Computed values

An In atom (neighbours O at 2.06, 2.08, 2.09, 2.20 and 2.29 Å; nearest metal In at 3.00 Å; 2.47 Å from the defect) at an O vacancy (charge +2; the missing O was bonded to 4 In; nearest metals In at 2.5 Å, In at 2.5 Å, In at 2.5 Å, In at 2.7 Å and In at 3.5 Å) in In2O3 (amorphous) was studied in LAK on r²SCAN geometries (remark: such values missed their lab check, which had only other elements; a learned potential made the glass), where its quadrupole coupling constant C_Q of ¹¹⁵In equals 301 MHz and its EFG asymmetry parameter η equals 0.16.

Within HSE06 on r²SCAN geometries, an In atom (bonded to 5 O; to 6 O without the defect; 2.27 Å from the defect) at an O vacancy (charge +2; the missing O was bonded to 2 In and 1 Ga; nearest metals Ga at 2.1 Å, In at 2.2 Å, In at 2.3 Å, In at 3.1 Å and Zn at 3.4 Å) in amorphous In-Ga-Zn oxide (In:Ga:Zn = 3:1:1) (remark: such values missed their lab check, which had only other elements; a learned potential made the glass) is found to have a quadrupole coupling constant C_Q of ¹¹⁵In of -208 MHz.